Calculated properties

1. ordered MgSe₀.₂₅Te₀.₇₅(0 1 0) (Cm), 11.3 Å thick film: PBE surface energy γ 0.29 J m⁻²
2. TaWGe2Si2 (Amm2), (010) surface, 4.6 Å film: PBEsol mean nearest-neighbour (NN) spacing 2.536 Å, extent of the slab's atomic coordinates along the surface normal 3.073 Å, shortest interatomic distance 2.476 Å
3. NiMg (Pm-3m), (110) surface, 12.8 Å film: LDA surface energy γ 1.30 J m⁻²
4. ordered Zr₂In₀.₅Ga₀.₅ (P6̄m2): LDA formation energy per atom -0.40 eV atom⁻¹